First-principles data

DFT-PBEsol gives orthorhombic La2Pd2Ge (space group #71) a lowest optical phonon at the zone centre (negative if imaginary) of 81.92 cm⁻¹, an electron-phonon coupling constant λ of 0.274 and an electrons' mean free path at 300 K of 7.622 nm.
DFT-HSE06 gives SrPt2Al9 (space group P6/mmm) a lowest optical phonon at the zone centre (negative if imaginary) of -101.4 cm⁻¹.
DFT-PBEsol predicts that trigonal ordered AlAs0.25Sb0.75 (space group #156) has a lowest optical phonon at the zone centre (negative if imaginary) of 40.38 cm⁻¹.
DFT-PBEsol gives Tl2In3P3S3 (space group Pm) a lowest optical phonon at the zone centre (negative if imaginary) of 23.63 cm⁻¹.
DFT-HSE06 predicts that B2 PdAl (space group Pm-3m) (-1.2% biaxial strain in the (001) plane) (remark: doubtful: the k-mesh, or the interpolation on it, may be too coarse) has a lowest optical phonon at the zone centre (negative if imaginary) of 230.2 cm⁻¹.
PET-OMAD-S (machine-learned potential) gives monoclinic Rb2MgZnSTe2 (space group #8) a lowest optical phonon at the zone centre (negative if imaginary) of 46.45 cm⁻¹.
PET-OMat-S (machine-learned potential) predicts that Co2Fe3 (space group C2/m) (-2.4% biaxial strain in the (001) plane) has a lowest optical phonon at the zone centre (negative if imaginary) of 154.5 cm⁻¹.
DFT-PBEsol predicts that vacancy-ordered double perovskite Cs2HfBr6 (space group Fm-3m) (on the lattice of Cs2HfCl6) has a lowest optical phonon at the zone centre (negative if imaginary) of 42.53 cm⁻¹.
HSEsol gives tetragonal YScZn2 (space group #123) a lowest optical phonon at the zone centre (negative if imaginary) of 125.2 cm⁻¹.
DFT-HSE06 predicts that tetragonal ordered ZnSn0.5Si0.5As2 (space group #121) (+1.6% (001) biaxial strain, out-of-plane dimension fixed) has a lowest optical phonon at the zone centre (negative if imaginary) of 74.13 cm⁻¹.
DFT-PBEsol gives rhombohedral NiPt (space group #166) ((10-10) in-plane biaxial strain of +2.25%) a lowest optical phonon at the zone centre (negative if imaginary) of 123.0 cm⁻¹.
rVV10 predicts that monoclinic Sn2TiS5Se (space group #8) has a lowest optical phonon at the zone centre (negative if imaginary) of -51.22 cm⁻¹.